Computed values

Q: What does ωB97X-D3(BJ) give for gaseous Ru(EtCp)(dmpd) (name: (2,4-dimethylpentadienyl)(ethylcyclopentadienyl)ruthenium (DER))?
A: The shortest Ru–C bond length (central atom to ligand) is 2.133 Å, the center-to-ligand d_max(Ru–C) is 2.207 Å and the EtCp-Ru-dmpd angle is 174 degrees.

Task: estimate the ωB97X-D3(BJ) result for gaseous Ru(MeCp)(dmpd)⁺ (doublet, cation of: (2,4-dimethylpentadienyl)(methylcyclopentadienyl)ruthenium).
Answer: shortest Ru–C bond length (central atom to ligand) 2.172 Å, center-to-ligand d_max(Ru–C) 2.247 Å and MeCp-Ru-dmpd angle 164 degrees

Task: estimate the PBE0-D3(BJ) result for gaseous Ru(MeCp)2.
Answer: r_min(Ru–C) from the Ru center to the ligand 2.168 Å, longest Ru–C distance, centre to ligand 2.175 Å, IAO charge on the central Ru 0.57 e and net Bader charge on the Ru center 0.61 e

Task: estimate the ωB97X-D3(BJ) result for gaseous Ru(EtCp)(CO)⁺ (singlet, cation of: carbonyl(ethylcyclopentadienyl)ruthenium).
Answer: shortest Ru–C bond length (central atom to ligand) 1.967 Å, center-to-ligand d_max(Ru–C) 2.184 Å and C-Ru-EtCp angle 125 degrees

Task: estimate the PBE0-D3(BJ) result for gaseous Ru(EtCp)Me(CO)2.
Answer: shortest Ru-C bond in the coordination sphere of the central atom 1.854 Å, longest Ru–C distance from central atom to ligand 2.300 Å, intrinsic atomic orbital charge on the central Ru 0.65 e and q_Bader(Ru), central atom 0.78 e

Task: estimate the ωB97X-D3(BJ) result for gaseous Ru(EtCp)Et(CO)⁻ (doublet, rearranged, anion of: carbonyl(ethyl)(ethylcyclopentadienyl)ruthenium).
Answer: distance between the closest pair of ruthenium and carbon atoms 1.808 Å

Task: estimate the ωB97X-D3(BJ) result for gaseous Ru(allyl)Cl(CO)2 (name: (allyl)dicarbonylchlororuthenium).
Answer: shortest Ru–C bond length (central atom to ligand) 1.867 Å, center-to-ligand d_max(Ru–C) 2.345 Å, Ru-Cl internuclear distance 2.330 Å, θ(C–Ru–C) 92 °, smallest angle between Ru–C and Ru–Cl bonds at the same Ru atom 90 ° and widest angle at ruthenium between Ru–C and Ru–Cl bonds 164 °

Q: What does ωB97X-D3(BJ) give for gaseous Ru(allyl)(CO)3⁺ (singlet, cation of: (allyl)tricarbonylruthenium)?
A: The shortest Ru–C bond length (central atom to ligand) is 1.842 Å, the center-to-ligand d_max(Ru–C) is 2.211 Å, the smallest C–Ru–C valence angle is 90 °, the widest C–Ru–C angle is 99 °, the smallest C-Ru-allyl angle is 99 degrees and the largest C-Ru-allyl angle is 130 degrees.

Q: What does ωB97X-D3(BJ) give for gaseous RuMe3⁺ (triplet, cation of: trimethylruthenium)?
A: The shortest Ru–C bond length (central atom to ligand) is 1.976 Å, the center-to-ligand d_max(Ru–C) is 1.993 Å, the smallest C–Ru–C valence angle is 98 ° and the widest C–Ru–C angle is 105 °.

Task: estimate the ωB97X-D3(BJ) result for gaseous Ru(allyl)(CO)⁻ (singlet, anion of: (allyl)(carbonyl)ruthenium) (remark: a ground state's spin is unsure).
Answer: shortest Ru–C bond length (central atom to ligand) 1.814 Å, center-to-ligand d_max(Ru–C) 2.207 Å and C-Ru-allyl angle 123 degrees

Task: estimate the ωB97X-D3(BJ) result for gaseous RuMe(CO)2⁺ (singlet, cation of: dicarbonyl(methyl)ruthenium).
Answer: shortest Ru–C bond length (central atom to ligand) 1.846 Å, center-to-ligand d_max(Ru–C) 1.999 Å, smallest C–Ru–C valence angle 88 ° and widest C–Ru–C angle 93 °

Task: estimate the ωB97X-D3(BJ) result for gaseous RuMe4⁻ (doublet, anion of: tetramethylruthenium).
Answer: shortest Ru–C bond length (central atom to ligand) 2.011 Å, center-to-ligand d_max(Ru–C) 2.136 Å, smallest C–Ru–C valence angle 98 ° and widest C–Ru–C angle 152 °

Q: What does ωB97X-D3(BJ) give for gaseous Ru(C2H4)(CO)3⁻ (doublet, anion of: tricarbonyl(ethylene)ruthenium)?
A: The shortest Ru–C bond length (central atom to ligand) is 1.863 Å, the center-to-ligand d_max(Ru–C) is 2.160 Å, the smallest C–Ru–C valence angle is 98 °, the widest C–Ru–C angle is 107 °, the smallest C-Ru-C2H4 angle is 101 degrees and the largest C-Ru-C2H4 angle is 123 degrees.

Task: estimate the ωB97X-D3(BJ) result for gaseous RuCpH (name: (cyclopentadienyl)hydridoruthenium).
Answer: shortest Ru–C bond length (central atom to ligand) 2.075 Å, center-to-ligand d_max(Ru–C) 2.215 Å, Ru–H distance (center to ligand) 1.663 Å and ∠(Cp_cent–Ru–H) 132 °

Q: What does ωB97X-D3(BJ) give for gaseous RuCpH(CO)⁺ (doublet, cation of: carbonyl(cyclopentadienyl)hydridoruthenium)?
A: The shortest Ru–C bond length (central atom to ligand) is 1.928 Å, the center-to-ligand d_max(Ru–C) is 2.286 Å, the Ru–H distance (center to ligand) is 1.578 Å, the C–Ru–Ct angle (Ct = cyclopentadienyl centroid) is 129 °, the angle between the Ru–C and Ru–H bonds is 77 ° and the ∠(Cp_cent–Ru–H) is 110 °.

Q: What does ωB97X-D3(BJ) give for gaseous RuCp2⁺ (doublet, cation of: bis(cyclopentadienyl)ruthenium)?
A: The shortest Ru–C bond length (central atom to ligand) is 2.173 Å, the center-to-ligand d_max(Ru–C) is 2.259 Å and the angle subtended at Ru by the centres of the cyclopentadienyl rings is 179 °.

Q: What does ωB97X-D3(BJ) give for gaseous Ru(PhEt) (name: (ethylbenzene)ruthenium)?
A: The shortest Ru–C bond length (central atom to ligand) is 2.220 Å and the center-to-ligand d_max(Ru–C) is 2.247 Å.

Q: What does ωB97X-D3(BJ) give for gaseous Ru(MeCp)⁻ (triplet, anion of: (methylcyclopentadienyl)ruthenium) (remark: a ground state's spin is unsure)?
A: The shortest Ru–C bond length (central atom to ligand) is 2.098 Å and the center-to-ligand d_max(Ru–C) is 2.181 Å.

Task: estimate the ωB97X-D3(BJ) result for gaseous Ru(CO)3(tBu-dad)⁺ (doublet, cation of: tricarbonyl(1,4-di-tert-butyl-1,4-diazabutadiene)ruthenium).
Answer: shortest Ru–C bond length (central atom to ligand) 1.918 Å, center-to-ligand d_max(Ru–C) 1.936 Å, Ru–N distance (center to ligand) 2.130 Å, smallest C–Ru–C valence angle 85 °, widest C–Ru–C angle 95 ° and smallest angle between Ru–C and Ru–N bonds at the same Ru atom 97 °

Q: What does ωB97X-D3(BJ) give for gaseous Ru(CO)2(N2)⁺ (doublet, cation of: dicarbonyl(dinitrogen)ruthenium)?
A: The shortest Ru–C bond length (central atom to ligand) is 1.863 Å, the center-to-ligand d_max(Ru–C) is 1.928 Å, the Ru–N distance (center to ligand) is 2.120 Å, the θ(C–Ru–C) is 88 °, the smallest angle between Ru–C and Ru–N bonds at the same Ru atom is 93 ° and the widest angle at ruthenium between Ru–C and Ru–N bonds is 179 °.

Task: estimate the PBE0-D3(BJ) result for gaseous Ru(dmpd)2 (dmpd: 2,4-dimethylpentadienyl).
Answer: r_min(Ru–C) from the Ru center to the ligand 2.162 Å, longest Ru–C distance, centre to ligand 2.204 Å, IAO charge on the central Ru 0.73 e and net Bader charge on the Ru center 0.74 e

Task: estimate the PBE0-D3(BJ) result for gaseous Ru(cod)(CO)3 (cod: 1,5-cyclooctadiene).
Answer: r_min(Ru–C) from the Ru center to the ligand 1.879 Å, longest Ru–C distance, centre to ligand 2.299 Å, IAO charge on the central Ru 0.62 e and net Bader charge on the Ru center 0.71 e

Q: What does ωB97X-D3(BJ) give for gaseous Ru(CO)4(PH3)⁻ (doublet, anion of: tetracarbonyl(phosphine)ruthenium) (remark: the ion is at best metastable)?
A: The shortest Ru–C bond length (central atom to ligand) is 1.900 Å, the center-to-ligand d_max(Ru–C) is 2.136 Å, the Ru-P internuclear distance is 2.322 Å, the smallest C–Ru–C valence angle is 87 °, the widest C–Ru–C angle is 176 ° and the smallest angle between Ru–C and Ru–P bonds at the same Ru atom is 83 °.

Task: estimate the ωB97X-D3(BJ) result for gaseous Ru(EtCp)Et(CO)⁺ (doublet, cation of: carbonyl(ethyl)(ethylcyclopentadienyl)ruthenium).
Answer: shortest Ru–C bond length (central atom to ligand) 1.928 Å, center-to-ligand d_max(Ru–C) 2.266 Å, θ(C–Ru–C) 85 °, smallest C-Ru-EtCp angle 120 degrees and largest C-Ru-EtCp angle 128 degrees